At the r²SCAN on r²SCAN+rVV10 geometries level, reacted AlMe3 (split into C2H6AlCl (with Cl from the slab, with no bond to the surface) and CH3 (on Si)) on α-cristobalite-type SiO₂(101) with a surface chlorine concentration of 4.9 × 10¹⁸ atoms m⁻² (surface concentration Γ = 0.61 nm⁻²) (remark: other products may be lower) shows a vacuum level (VL) shift due to the adsorbate, referenced to the adsorbate-free surface of 0.03 eV.